When a nanosheet of bismuth(III) selenide is calculated with rSCAN, the conduction band minimum below the vacuum level is 4.53 eV.